tetragonal Fe<sub>6</sub>GeSn (No. 123)
functional: DFT-r2SCAN
volume per atom: 13.2 A^3/atom

hexagonal B<sub>5</sub>Ru<sub>2</sub>W (No. 187)
functional: DFT-r2SCAN
crystallographic density D<sub>x</sub>: 9.70 g cm⁻³
energy above the convex hull of competing phases: 40 meV per atom
cohesive energy per atom: 6.76 eV/atom
DOS at E<sub>F</sub>: 0.31 per eV per atom

hexagonal BaNa<sub>3</sub>Tl<sub>2</sub> (No. 191)
functional: DFT-PBEsol
formation enthalpy: -0.17 eV/atom

cubic Co<sub>4</sub>LaLu (No. 216)
functional: a learned potential, Reuss's bound at 300 K, on a structure that the potential relaxed and DFT didn't
MLFF Reuss bound on the bulk modulus at T = 300 K: 94.6 GPa